First-principles data

* trigonal SnLi6Si2F18 (P3): GGA-PBEsol alloy formation enthalpy from the P321 parent compounds Li2SnF6 and Li2SiF6 2.920 meV per atom